Simulation summary

Q: What does r2SCAN give for the Zr2HgN(10-11) surface (P6_3/mmc, no. 194)?
A: The surface energy is 1.67 J/m².

Task: estimate the r2SCAN result for the (10-14) surface of Hf2CN (R-3m) (remark: on (10−14), O next to Hf, H to C and Hf).
Answer: barrier to splitting adsorbed H2O in r2SCAN 0.24 eV and transition-state energy for splitting H2O in r2SCAN -0.533 eV

Task: estimate the RPBE result for the (111) surface of Ti6Ni7Al16 (Fm-3m).
Answer: adsorption energy of H by RPBE -1.245 eV

Q: What does r2SCAN give for the (112) surface of Al2BiP (I-42d)?
A: The surface energy is 0.79 J/m².

Task: estimate the r2SCAN+rVV10 result for the neutral point defect V_{Al} in GaAl4Sb5 (Imm2, no. 44) (Al-rich).
Answer: defect formation energy 2.95 eV

Q: What does PBEsol give for Y6Co2In (Immm, no. 71)?
A: The energy of formation is -0.28 eV per atom.

Task: estimate the r2SCAN result for LuHfIr2 (P4/mmm).
Answer: root-mean-square Fermi velocity 6.03 10⁵ m/s, plasma frequency along a 3.42 eV, plasma frequency along b 3.42 eV and plasma frequency along c 6.96 eV

Task: estimate the r2SCAN+rVV10 result for Rb2VO3 (Cmce).
Answer: volume 19.0 Å³ per atom

Q: What does r2SCAN give for CaTiF5 (C2/c, no. 15)?
A: The bulk modulus is 78 GPa.

Q: What does HSE06 give for La3SbO7 (Cmcm, no. 63)?
A: The net moment is 0.00 μB per atom.

Q: What does r2SCAN+rVV10 give for InAsTe2 (R3m)?
A: The elongation of the equilibrium shape is 1.08, the flatness of the equilibrium shape is 1, the share of the equilibrium shape on its main form of face is 34 %, the mean surface energy of the equilibrium shape is 0.33 J/m², the formation energy of a 5 nm particle is 0.018 eV per atom and the sphericity of the equilibrium shape is 0.96.

Task: estimate the r2SCAN result for TaVO5 (Pnma, no. 62).
Answer: calculated band gap 2.56 eV